Computed values

At the r²SCAN+rVV10 level, the etch step (*CH2)SiF2(CH3) + HCl(g) → *CH3 + SiClF2(CH3)(g) (HCl breaking the last Si-C back bond) on α-cristobalite SiO2(101) with 4.9 single silanols per nm² (1.63 nm² cell) shows an E_HOMO (slab, before reaction, vs. vacuum) of -8.06 eV, a slab LUMO energy vs. vacuum before the reaction step of -1.51 eV and a difference in outward supercell dipole between the transition state and the starting surface (TS minus surface) of -0.22 e Å.

According to r²SCAN+rVV10, the reaction Si-H* + SiMe3(NHSiMe3) → Si-SiMe3* + SiMe3(NH2) (ligand exchange on a hydrogen-ended surface) on H:Si(100)-2×1 with both atoms of every dimer singly terminated (1.18 nm² surface cell) (remark: its k-points omit Γ, so the gap may be too wide) has a pre-reaction HOMO level of the slab relative to E_vac of -5.26 eV, an energy of the slab's lowest unoccupied state relative to the vacuum level before reaction of -3.56 eV and a vacuum-referenced highest occupied level of the reacted slab once any volatile product has desorbed of -4.95 eV.